Crystal  Case  Method  Remark  Thermochemical threshold energy at 0 K [eV]
the gas-phase dissociative ionization e⁻ + CoCl2(OH) → CoCl2⁺ + OH + 2 e⁻  -  ωB97M-V//ωB97X-D3(BJ)  not checked against measurements  12.54
gas-phase dissociative electron attachment e⁻ + GeHMe3 → GeMe3 + H⁻  -  r2SCAN-D4//ωB97X-D3(BJ)  not checked against measurements  2.83
the gas-phase dissociative ionization e⁻ + TeCl(SMe) → Te(SMe) + Cl⁺ + 2 e⁻  -  ωB97M-V//ωB97X-D3(BJ)  not checked against measurements  15.59
gas-phase dissociative ionization e⁻ + NEt → H2CN⁺ (rearranged) + CH3 + 2 e⁻  parent molecule: ethylnitrene  CCSD(T)//ωB97X-D3(BJ)  not checked against measurements  8.26
the gas-phase dissociative ionization e⁻ + InHEt2 → InHEt + C2H5⁺ + 2 e⁻  -  B2GP-PLYP-D3(BJ)//ωB97X-D3(BJ)  not checked against measurements  10.50
EI fragmentation GaCl(NH3) + e⁻ → [NH3]⁺ + GaCl + 2e⁻ (gas phase)  -  PBE0-D3(BJ)//ωB97X-D3(BJ)  not checked against measurements  10.43
the gas-phase dissociative ionization e⁻ + GeH2F2 → GeHF2 + H⁺ + 2 e⁻  -  r2SCAN-D4//ωB97X-D3(BJ)  not checked against measurements  16.99
polar dissociation of an isolated NbOBr molecule to NbBr⁺ and O⁻ by electron impact  -  B2GP-PLYP-D3(BJ)//ωB97X-D3(BJ)  not checked against measurements  13.38
the gas-phase ion-pair formation e⁻ + MoF3Cl3 → MoF3Cl2⁺ + Cl⁻ + e⁻  -  ωB97M-V//ωB97X-D3(BJ)  not checked against measurements  7.49
appearance of Cl⁺ from gaseous ScCl2Br under electron impact (co-products: ScClBr + 2 e⁻)  -  PBE0-D3(BJ)//ωB97X-D3(BJ)  not checked against measurements  18.13
gas-phase ion-pair formation e⁻ + 1-C6H12 → CH2CHCH2CH2⁺ (rearranged) + C2H5⁻ + e⁻  parent molecule: 1-hexene  ωB97M-V//ωB97X-D3(BJ)  not checked against measurements  10.53
the gas-phase dissociative ionization e⁻ + RuClBr → RuBr⁺ + Cl + 2 e⁻  -  CCSD(T)//ωB97X-D3(BJ)  not checked against measurements  12.00